Q: What does TASK give for delafossite CuGaO2 (R-3m)?
A: The theoretical difference between the minimum direct gap and the fundamental gap with the TASK functional is 0.78 eV.

Q: What does DFT-r2SCAN give for ZnGeAsP (I212121)?
A: The shear modulus is 49 GPa and the modulus of elasticity is 122 GPa.

Task: estimate the DFT-r2SCAN result for Y₃GeN₂ (P6₃/mmc).
Answer: cell volume per atom 17.6 A^3/atom

Task: estimate the DFT-r2SCAN result for MgGeAs2 (I-42d).
Answer: mass density 4.16 g/cc, energy relative to competing phases 7 meV atom⁻¹ and E_coh per atom 3.19 eV per atom

Q: What does r2SCAN, of the electrons alone, at long wavelengths give for BiTeO₄ (Cc)?
A: The birefringence is 0.163 and the refractive index is 2.310.

Task: estimate the r2SCAN, for the best-conducting or the mean polarisation result for K₄Nb₁₅O₂₄ (C2/m) (remark: above a zero of ε1 at 1.25 eV that is too damped to count).
Answer: lowest plasmon energy (best-conducting or mean polarization) 12.63 eV

Q: What does DFT-r2SCAN give for MnCo (Pm-3m)?
A: The mass density is 8.25 g/cc, the energy relative to competing phases is 71 meV atom⁻¹, the E_coh per atom is 4.10 eV per atom and the electronic DOS g(EF) is 0.74 per eV per atom.

Q: What does DFT-HSE06 give for Cu2CdSiTe2Se2 (Fmm2)?
A: The theoretical minimum vertical gap between the valence and conduction bands is 1.18 eV.

Q: What does r2SCAN+rVV10 give for Sb₃Te₂Se₂ (C2/m)?
A: The mass density is 6.05 g/cc, the energy relative to competing phases is 80 meV atom⁻¹, the E_coh per atom is 2.81 eV per atom and the electronic DOS g(EF) is 0.39 per eV per atom.

Task: estimate the a learned potential, quasi-harmonic to first order, on a structure that the potential relaxed and DFT didn't result for ordered In₀.₅Al₀.₅BO₃ (R-3).
Answer: thermal expansion coefficient along the c axis at 300 K from a machine-learned potential 8.8 ×10⁻⁶ K⁻¹

Task: estimate the DFT-r2SCAN result for W₃B₂ (P4/mbm).
Answer: hyperbolic window width ΔE 0.00 eV, C* (CIE L*C*h) 9, lightness L* 84, a* (+ red, − green) 2, color coordinate b* 8 and lowest plasma energy Ep over electric-field directions 5.51 eV

Q: What does DFT-r2SCAN give for Sc₄ZnGa₃ (Amm2)?
A: The cell volume per atom is 19.4 A^3/atom.